DFT results

Compound  Symmetry  System  Functional  Remark  Result
sphalerite-structure ZnO:Ca (8.33 at.% of cations)  -  unstressed, disorder represented by a single Zn44Ca4O48 quasirandom cell  r2SCAN  not checked against measurements  a-axis length 4.601 Å
Ge4SSe3  P-1  B on the Ge site, ordered compound, not a random alloy, Wyckoff site 2i, 3 × Se at d_avg = 2.55 Å  HSE06  not checked against measurements  (+/-) level relative to the valence band maximum 1.06 eV; (+/-) level's depth below the conduction band minimum 0.42 eV
CH3C(a) → CH3(a) + C(a), Al3Ti(110), Al termination  -  -  harmonic transition-state theory on rev-vdW-DF2  this method missed its lab check on barriers; a lower minimum than the products' lies just after the saddle  log10 of the reverse rate constant in s⁻¹ at 300 °C, per site at unit coverages 2.9
a-SiOCN (11 at.% H, Si40O40N18C10H14 supercell)  -  reaction Si-O + HF → Si-F + H-O of one molecule with one Si-O bond, at one 1.65 Å bond picked for a low transition state, with the attacked Si bonded to 1 O, 2 N and 1 C, and the leaving O to 2 Si at an angle of 121° to the bond  PBE0-D3(BJ) on r2SCAN+rVV10 geometries  the glass is a bond-switching model  calculated Γ-point band gap of the cell before the molecule is introduced 6.04 eV; calculated zone-centre energy gap of the cell before the neighbouring molecule reacts 6.03 eV; calculated Γ-point electronic gap of the cell in the reaction's final state 5.93 eV
a-HfO2 slab with 6.7 surface OH per nm²  -  MoO2Cl2 adsorbed, 1.19 nm² of surface per supercell  transition-state theory on optB88-vdW//r2SCAN+rVV10  not checked against measurements; one patch of a glass that a learned potential made  Arrhenius activation energy of molecular desorption at 250 °C 1.59 eV; decadic logarithm of the molecular desorption rate constant in s⁻¹ at 150 °C -0.6; decadic logarithm of the molecular desorption rate constant in s⁻¹ at 250 °C 3.0; decadic logarithm of the molecular desorption rate constant in s⁻¹ at 350 °C 5.5; decadic logarithm of the molecular desorption rate constant in s⁻¹ at 450 °C 7.2
gaseous RhCl(NH2)⁻  -  anion of: amidochlororhodium  ωB97M-V//ωB97X-D3(BJ)  -  2S+1 (ground state) 3
clean ruthenium (0001) surface  -  TiCl4 adsorbed on a full inhibitor layer of acetylacetone (enol) (bound by Hacac → C5H7O2* + ½ H2; 2.5 per nm²), 1.57 nm² of surface per supercell  transition-state theory on optB88-vdW//r2SCAN+rVV10  not checked against measurements; with estimated vibrations  Arrhenius activation energy of molecular desorption at 250 °C 0.74 eV; decadic logarithm of the molecular desorption rate constant in s⁻¹ at 150 °C 7.4; decadic logarithm of the molecular desorption rate constant in s⁻¹ at 250 °C 9.1; decadic logarithm of the molecular desorption rate constant in s⁻¹ at 350 °C 10.2
gallium and niobium co-doped o-Hf0.5Zr0.5O2 (Pbcn), dopant contents 12.5% Ga and 12.5% Nb of cation sites  -  unstressed, disorder represented by a single Hf12Zr12Ga4Nb4O64 quasirandom cell  r2SCAN  not checked against measurements  calculated Eg (counting any defect levels) 3.71 eV
lutetium monosilicide  Cmcm  Lu-rich by 0.2 at.%  r2SCAN + transition-state theory with r2SCAN vibrations  this method missed its lab check on diffusion in compounds; a lower path may exist  -d ln D/d(1/kBT) at 300 °C, D being the net-transport (not tracer) diffusivity of Si along b 4.13 eV; lg D of Si parallel to b at 100 °C, mass-transport diffusivity rather than tracer diffusivity, D in cm² s⁻¹ -57.3; lg D of Si parallel to b at 300 °C, mass-transport diffusivity rather than tracer diffusivity, D in cm² s⁻¹ -37.9; lg D of Si parallel to b at 400 °C, mass-transport diffusivity rather than tracer diffusivity, D in cm² s⁻¹ -32.5; pre-exponential factor of the net-transport (non-tracer) diffusion coefficient of Si along the b axis 0.03 cm²/s; activation volume of the non-tracer, net-transport diffusivity of Si in the [010] direction 0.79 atomic volumes
N-covered NiAl(110) at a coverage of 1.1 N atoms/nm², starting from the clean surface  -  periodic surface cell, 0.92 nm² in area  RPBE//r2SCAN+rVV10  r2SCAN+rVV10 missed its lab check on level shifts  E_vac − EF 4.52 eV; work function change relative to the unmodified surface -0.10 eV
(101)-oriented α-cristobalite SiO2 with a single-silanol surface concentration of 4.9 × 10¹⁴ cm⁻²  -  surface O atom (bonded to Si, and to Mo of the adsorbate; 0.1 Å above the adsorbate-free surface's top heavy atom) beside the adsorbed product of the step O-MoOCl3* + H2O → O-MoCl3(OH)2* (earlier: MoOCl4 binds at O-H and loses Cl as HCl), adsorbed at a surface density of 0.61 × 10¹⁴ per cm²  HSE06 ΔSCF on r2SCAN+rVV10 geometries  its lab check passed, but had no case like this; the product may have lower forms  binding energy Eb of the oxygen 1s level with respect to the vacuum level of the surface without adsorbates (calibrated to one measured line) 537.74 eV; O 1s CLS relative to the substrate component -0.21 eV
polar orthorhombic (Pca21) ZrO2 with N on 3.12% of the anion sites and F on 3.12% of the anion sites  -  no applied stress or strain, modeled with a Zr32O60N2F2 cell  LDA  not checked against measurements  average ion-clamped dielectric constant ε∞ 5.53
N-doped amorphous In-Ga-O (one N_O, In:Ga = 1:1)  -  Ga–O bond distances of 1.85, 1.88 and 2.04 Å at this oxygen site before the defect is introduced  HISS  a learned potential made the glass; not checked against measurements, and a related check on crystals missed; a single hole may be bound too weakly; one site in one model  (+/0) level's depth below the conduction band minimum 0.70 eV; (0/-) level's depth below the conduction band minimum 0.91 eV; (+/0) level relative to the valence band maximum 3.02 eV; (0/-) level relative to the valence band maximum 2.81 eV
a-Ga-Zn-O (cation ratio Ga:Zn = 1:1)  -  O atom (bonded to 1 Ga and 2 Zn; 3.68 Å from the defect) at an O vacancy holding two H (charge 0; as two H on metals; the missing O was bonded to 2 Ga and 1 Zn; nearest metals Ga at 1.8 Å, Zn at 1.9 Å, Ga at 2.2 Å, Zn at 3.2 Å and Ga at 3.2 Å)  HSE06 on r2SCAN geometries  such values missed their lab check; a learned potential made the glass  electric quadrupole coupling constant C_Q of the O-17 nucleus 5.56 MHz
amorphous Al2O3 on amorphous InGaZnO4  -  added Sn atom (bonded to 5 O at 1.97 to 2.11 Å; 1.0 Å into the amorphous InGaZnO4 from the interface) at Sn on Ga's site with added H (charge +2; 0.5 Å into the amorphous InGaZnO4 from the interface) in a stack  r2SCAN ΔSCF on HSE06 geometries  atoms' shifts narrowly missed their lab check; one small model of the interface; includes a wider rearrangement of the stack; atoms move off their sites  Sn 3d5/2 core level to amorphous InGaZnO4 VBM energy separation (calibrated to one measured peak) 485.39 eV
splitting of Rh(CH2CHCH)(CO)2* into Rh(CO)2* + CH2CHCH* on the mixed aluminum/rhodium-terminated RhAl(110) surface  -  -  harmonic transition-state theory on RPBE//rev-vdW-DF2  the saddle has no imaginary mode on a rigid slab  lg(k_fwd/s⁻¹) at 200 °C 6.4; lg(k_fwd/s⁻¹) at 300 °C 7.5; lg(k_fwd/s⁻¹) at 400 °C 8.3; log10 of the reverse rate constant in s⁻¹ at 300 °C, per site at unit coverages 9.3
gas-phase protolysis Ir(EtCp)(chd) + CH3OH → Ir(CH3O)(chd) + EtCpH  -  EtCpH: 1-ethylcyclopentadiene, chd: 1,3-cyclohexadiene  transition-state theory with Eckart tunneling on r2SCAN-D4//ωB97X-D3(BJ)  the same calculation in ωB97M-V missed its lab check on rates; part of the path wasn't followed, so the barrier may be higher  log₁₀ of the second-order rate constant (cm³ molecule⁻¹ s⁻¹) in the infinite-pressure limit at 100 °C -29.8; log₁₀ of the second-order rate constant (cm³ molecule⁻¹ s⁻¹) in the infinite-pressure limit at 200 °C -26.6; log₁₀ of the second-order rate constant (cm³ molecule⁻¹ s⁻¹) in the infinite-pressure limit at 300 °C -24.4; log₁₀ of the second-order rate constant (cm³ molecule⁻¹ s⁻¹) in the infinite-pressure limit at 400 °C -22.9
NO/Ir(211)  -  slab area 1.09 × 10⁻¹⁴ cm² per cell  rev-vdW-DF2  -  work function at a coverage of 16.4 per nm² 5.39 eV; Δq_Bader per adsorbate (mean, negative for electron gain) at 16.4 nm⁻² -0.29 e
zinc blende boron nitride  -  C on the B site, charge 0, spin 1/2, about C3v symmetry, nucleus: B with 4 N at 1.55 to 1.56 Å, 2.35 Å from the atom with the most spin, mean of 3 alike  DD-PBE0 on HSE06 geometries  this charge is never the stable one  a_iso(¹¹B) 17.8 MHz; b(¹¹B) (A∥ = a + 2b) 1.22 MHz; boron-11 quadrupole coupling constant (QCC) 0.23 MHz; N↑ − N↓ in the atom's Voronoi cell 0.020 electrons
amorphous Al2O3 with 7.2 F per nm²  -  C atom (bonded to O and 2 C; one of 2 alike) of intact adsorbed acetylacetone (enol), coverage 0.90 per nm²  r2SCAN on r2SCAN+rVV10 geometries  one small patch, and a learned potential made the glass; the surface is metastable, as it has a lower form  Bader atomic charge q(C) in the electronic ground state 0.74 e; spread of the C 1s initial-state shifts across like atoms (highest minus lowest) 0.09 eV
am-InGaZnO4  -  O atom (neighbours Zn at 2.00 Å (which has 4 O), In at 2.10 Å (5 O), Ga at 2.16 Å (5 O), In at 2.19 Å (5 O); 2.13 Å from the defect) at an O vacancy holding one H (charge +1; as H on metal; the missing O was bonded to 1 In, 2 Ga and 1 Zn; nearest metals Ga at 1.8 Å, Zn at 2.1 Å, In at 2.3 Å, Ga at 2.3 Å and Ga at 3.4 Å)  LAK on r2SCAN geometries  such values missed their lab check; a learned potential made the glass  electric quadrupole coupling constant C_Q of the O-17 nucleus -2.03 MHz; asymmetry parameter of the nuclear quadrupole interaction 0.69
gaseous SiCl2I⁻  -  singlet, anion of: dichloroiodosilyl radical  ωB97X-D3(BJ)  -  distance from the silicon centre to a ligand chlorine atom 2.174 Å; Si–I separation 2.600 Å; θ_Cl-Si-Cl 97 deg; Cl–Si–I angle 97 deg
zinc blende AlN with Ca on 4.17% of the cation sites and Si on 4.17% of the cation sites  -  stress-free, one quasi-random Al44Ca2Si2N48 cell  HSE06 on r2SCAN+rVV10 geometries  not checked against measurements  highest occupied level relative to that of the wurtzite phase, aligned at the anions 0.59 eV; LUMO level relative to the wurtzite phase's LUMO, aligned at the anions -1.10 eV
gaseous SiHBr  -  name: bromosilylene  ωB97M-V//ωB97X-D3(BJ)  -  Si 3p character of the excess-electron orbital in the relaxed anion 91 %; Br 4p character of the excess-electron orbital in the relaxed anion 7 %; RMS radius of the excess-electron orbital in the relaxed anion 2.0 Å